According to r2SCAN + Boltzmann transport with electron-phonon scattering, hexagonal Ni3Sn (remark: this method missed its lab check) has a phonon-limited resistivity at 295 K (along a) of 16.9 μΩ cm, a phonon-limited resistivity at 295 K (along c) of 6.90 μΩ cm, a phonon-limited resistivity at 295 K (from the conductivity's mean over directions) of 11.4 μΩ cm and an electron mean free path at 295 K, as ρλ over the phonon-limited resistivity of 11.3 nm.
According to RPBE + Boltzmann transport with electron-phonon scattering, CsCl-type LuIr (remark: the same calculation in r2SCAN missed its lab check; may not be converged) has a phonon-limited resistivity at 295 K of 3.77 μΩ cm and an electron mean free path at 295 K, as ρλ over the phonon-limited resistivity of 48.9 nm.
At the r2SCAN + Boltzmann transport level, ZrCo2Si2 (I4/mmm) (remark: this method missed its lab check) shows a phonon-limited resistivity at 295 K (along a) of 17.4 μΩ cm, a phonon-limited resistivity at 295 K (along c) of 7.42 μΩ cm and a phonon-limited resistivity at 295 K (averaged over directions) of 12.0 μΩ cm.
At the PBEsol + Boltzmann transport level, MoP (P-6m2) (remark: the same calculation in r2SCAN missed its lab check) shows a phonon-limited resistivity at 295 K (along a) of 11.2 μΩ cm, a phonon-limited resistivity at 295 K (along c) of 8.16 μΩ cm and a phonon-limited resistivity at 295 K (averaged over directions) of 9.95 μΩ cm.
According to r2SCAN + Boltzmann transport with electron-phonon scattering, Al1 Li2 Rh1 (F-43m, no. 216) (remark: this method missed its lab check) has a phonon-limited resistivity at 295 K of 7.36 μΩ cm and an electron mean free path at 295 K, as ρλ over the phonon-limited resistivity of 13.0 nm.
At the RPBE + Boltzmann transport with electron-phonon scattering level, beta1-NiZn (P4/mmm) (remark: the same calculation in r2SCAN missed its lab check) shows a phonon-limited resistivity at 295 K (along a) of 5.72 μΩ cm, a phonon-limited resistivity at 295 K (along c) of 2.77 μΩ cm, a phonon-limited resistivity at 295 K (from the conductivity's mean over directions) of 4.22 μΩ cm and an electron mean free path at 295 K, as ρλ over the phonon-limited resistivity of 24.2 nm.
According to r2SCAN with spin–orbit coupling + Boltzmann transport, alpha-W has a phonon-limited resistivity at 295 K of 5.35 μΩ cm, a phonon-limited resistivity at 373 K of 6.93 μΩ cm and a phonon-limited resistivity at 673 K of 13.0 μΩ cm.
At the RPBE + Boltzmann transport with electron-phonon scattering level, rock salt LuBi (remark: the same calculation in r2SCAN missed its lab check; without dispersion, so weakly bound layers or chains may lie too far apart) shows a phonon-limited resistivity at 295 K of 28.1 μΩ cm and an electron mean free path at 295 K, as ρλ over the phonon-limited resistivity of 22.7 nm.
At the r2SCAN with spin–orbit coupling + Boltzmann transport level, Heusler Pd2ScAl (Fm-3m, no. 225) (remark: the same calculation in r2SCAN missed its lab check; the phonons aren't converged; the lattice has imaginary phonons at 295 K in one or more functionals) shows a phonon-limited resistivity at 295 K of 21.6 μΩ cm, a phonon-limited resistivity at 373 K of 27.2 μΩ cm and a phonon-limited resistivity at 673 K of 47.5 μΩ cm.
At the r2SCAN + Boltzmann transport level, Li (Fm-3m, no. 225) shows a phonon-limited resistivity at 295 K of 8.75 μΩ cm, a phonon-limited resistivity at 373 K of 11.3 μΩ cm and a phonon-limited resistivity at 673 K of 20.5 μΩ cm.
According to r2SCAN + Boltzmann transport, L12 Al3Zr (Pm-3m) (remark: this method missed its lab check) has a phonon-limited resistivity at 295 K of 9.81 μΩ cm, a phonon-limited resistivity at 373 K of 12.9 μΩ cm and a phonon-limited resistivity at 673 K of 24.6 μΩ cm.
According to RPBE + Boltzmann transport, Heusler Ru2NbAl (remark: the same calculation in r2SCAN missed its lab check; it has a gap in HSE06, so may be no metal) has a phonon-limited resistivity at 295 K of 37.0 μΩ cm, a phonon-limited resistivity at 373 K of 45.7 μΩ cm and a phonon-limited resistivity at 673 K of 70.1 μΩ cm.